Q: What does DFT (r2SCAN) give for Na substituting for K in CsK2ScP2O8 (space group P-3m1) (1 in 4)?
A: The substitution energy is 0.52 eV.

Q: What does DFT (PBEsol) give for Ge-site In in Hf2Ge (space group I4/mcm) (substitution level 1/8)?
A: The substitution energy is 2.14 eV.